Crystal & Space group & Theory & Electronic DOS in a window of about ±0.2 eV centered on the Fermi energy [states/eV per atom] & ⟨vF⟩ [10⁵ m/s] & Spin polarization ratio near the Fermi energy [%] & Largest local magnetic moment (spin contribution) [μ_B] \\
\hline
NiCu & R-3m & EV93 & 1.077 & 2.771 & -64.58 & 0.467 \\